Simulation summary

Q: What does DFT-PBEsol give for Zn<sub>2</sub>Si (space group #225) ((001)-plane biaxial strain: -2%)?
A: The average DOS within approximately ±0.2 eV of the Fermi level is 0.219 states/eV per atom, the mean Fermi speed is 9.829 10⁵ m/s, the elastic strain energy is 4.541 meV per atom and the average of the two in-plane principal stresses (tension taken as positive) is -1.919 GPa.